DFT results

r²SCAN+rVV10//rev-vdW-DF2 gives HBr adsorbed on tetragonal MoSi<sub>2</sub>(110) with mixed Mo/Si termination (remark: the same calculation in rev-vdW-DF2 missed its lab check on binding energies) a harmonic free energy of adsorption at 10 Pa (200 °C) of 0.41 eV, a harmonic free energy of adsorption at 10 Pa (300 °C) of 0.62 eV and a harmonic free energy of adsorption at 10 Pa (400 °C) of 0.83 eV.

rev-vdW-DF2 predicts that SiCl3F adsorbed on Ni/Si-terminated NiSi(010) (axes b < a < c) (remark: this method missed its lab check on binding energies) has a harmonic free energy of adsorption at 10 Pa (200 °C) of 0.83 eV, a harmonic free energy of adsorption at 10 Pa (300 °C) of 1.07 eV and a harmonic free energy of adsorption at 10 Pa (400 °C) of 1.30 eV.